We ran r²SCAN on Cl substituting for As in zinc-blende gallium arsenide (charge state 0) (remark: such values missed their lab check; one k-point can split like atoms by about 0.3 eV) and found that its As 3d binding-energy shift from the defect-free crystal in the initial-state approximation (average of 4 atoms 3.5 Å from the defect center) is 0.05 eV, its As 3d binding-energy shift from the defect-free crystal in the initial-state approximation (average of 2 atoms 3.8 Å from the defect center) is -0.05 eV, its As 3d binding-energy shift from the defect-free crystal in the initial-state approximation (average of 2 atoms 4.1 Å from the defect center) is 0.15 eV and its As 3d binding-energy shift from the defect-free crystal in the initial-state approximation (average of 2 atoms 4.8 Å from the defect center) is -0.11 eV.